Computed values

orthorhombic CaPdCd2 [Cmcm] by phonons alone in PBEsol, at 300 K -> 300 K mean free path of conduction electrons 10.7 nm
tetragonal Pd5TlP [P4/mmm] by phonons alone in PBEsol, at 300 K -> 300 K mean free path of conduction electrons 28.4 nm